First-principles data

With B2GP-PLYP-D3(BJ)//ωB97X-D3(BJ), we obtain for the gas-phase dissociative electron attachment e⁻ + BCl2(NMe2) → BCl(NMe2)⁻ + Cl (remark: not checked against measurements) a thermodynamic threshold energy at 0 K of 4.64 eV. With CCSD(T)//ωB97X-D3(BJ), we obtain for the ionizing collision of an electron with a free AlOCl molecule producing AlO + Cl⁺ + 2e (remark: not checked against measurements) a thermodynamic threshold energy at 0 K of 17.30 eV. With r2SCAN-D4//ωB97X-D3(BJ), we obtain for the gas-phase dissociative ionization e⁻ + SiMe3(NH2) → SiMe2(NH2) + CH3⁺ + 2 e⁻ (remark: not checked against measurements) a thermodynamic threshold energy at 0 K of 13.71 eV. With B2GP-PLYP-D3(BJ)//ωB97X-D3(BJ), we obtain for the gas-phase dissociative electron attachment e⁻ + Nb(vinyl)Cl4 → NbCl4 + C2H3⁻ (remark: not checked against measurements) a thermodynamic threshold energy at 0 K of 1.57 eV. With B2GP-PLYP-D3(BJ)//ωB97X-D3(BJ), we obtain for the gas-phase dissociative ionization e⁻ + Ru(C4H6) → Ru + 1,3-C4H6⁺ + 2 e⁻ (ligand: butadiene) (remark: not checked against measurements; an atom's spin-orbit lowering may be too small) a thermodynamic threshold energy at 0 K of 11.35 eV. Calculations on the ionizing collision of an electron with a free SiHI molecule producing SiI + H⁺ + 2e with PBE0-D3(BJ)//ωB97X-D3(BJ) (remark: not checked against measurements) yield a thermodynamic threshold energy at 0 K of 16.53 eV. Calculations on the gas-phase dissociative ionization e⁻ + COS → CO + S⁺ + 2 e⁻ with B2GP-PLYP-D3(BJ)//ωB97X-D3(BJ) (remark: not checked against measurements) yield a thermodynamic threshold energy at 0 K of 13.48 eV. With PBE0-D3(BJ)//ωB97X-D3(BJ), we obtain for the reaction ZrO$_{2}$(g) + e⁻ → ZrO(g) + O⁻(g) (remark: not checked against measurements; a ground state's spin is unsure) a thermodynamic threshold energy at 0 K of 5.02 eV. With CCSD(T)//ωB97X-D3(BJ), we obtain for the FeI$_{2}$⁻ + CO⁺ ion-pair channel of gas-phase FeI$_{2}$(CO) under electron impact (remark: not checked against measurements) a thermodynamic threshold energy at 0 K of 12.30 eV. With r2SCAN-D4//ωB97X-D3(BJ), we obtain for Cl-atom loss on electron ionization of gaseous FeCl$_{2}$(CO)$_{2}$ (products: FeCl(CO)$_{2}$⁺ + Cl + 2 e⁻) (remark: not checked against measurements) a thermodynamic threshold energy at 0 K of 11.36 eV. Calculations on the gas-phase dissociative electron attachment e⁻ + SbH2(OiPr) → SbH2 + OiPr⁻ with PBE0-D3(BJ)//ωB97X-D3(BJ) (remark: not checked against measurements) yield a thermodynamic threshold energy at 0 K of 0.99 eV. Calculations on electron-induced heterolytic cleavage of gas-phase LuCl into the Lu cation and the Cl anion with PBE0-D3(BJ)//ωB97X-D3(BJ) (remark: not checked against measurements) yield a thermodynamic threshold energy at 0 K of 7.55 eV. With B2GP-PLYP-D3(BJ)//ωB97X-D3(BJ), we obtain for the gas-phase dissociative electron attachment e⁻ + AuMe(CO) → Au(CO)⁻ + CH3 (remark: not checked against measurements) a thermodynamic threshold energy at 0 K of 1.81 eV. With r2SCAN-D4//ωB97X-D3(BJ), we obtain for the gas-phase ion-pair formation e⁻ + BF3(NHMe2) → BF2(NHMe2)⁺ + F⁻ + e⁻ (remark: not checked against measurements) a thermodynamic threshold energy at 0 K of 9.00 eV. With B2GP-PLYP-D3(BJ)//ωB97X-D3(BJ), we obtain for electron attachment to an isolated Si(SiH$_{3}$)$_{3}$ molecule with dissociation into neutral Si(SiH$_{3}$)$_{2}$ and the SiH$_{3}$⁻ anion (remark: not checked against measurements) a thermodynamic threshold energy at 0 K of 1.47 eV. With PBE0-D3(BJ)//ωB97X-D3(BJ), we obtain for the ionizing collision of an electron with a free TiClBr$_{3}$ molecule producing TiClBr$_{2}$ + Br⁺ + 2e (remark: not checked against measurements) a thermodynamic threshold energy at 0 K of 14.90 eV.